Calculations on PdHf5Ca (I4/mmm, #139) with r2SCAN meta-GGA yield a formation energy per atom of -0.17 eV/atom.
With r2SCAN meta-GGA, we obtain for NbRuIn2Sn3 (P-421m) (no spin) a volume per atom of 22.4 Å^3/atom.